First-principles data

SiH3Cl on the 0.25 ML fcc-O (2×2) precovered Ir(111) surface, associative (non-dissociative) adsorption at 0.98 nm⁻² by rev-vdW-DF2 (remark: at best metastable, as a reacted form is lower in r2SCAN+rVV10) → shortest bond from adsorbate Cl to surface Ir 2.58 Å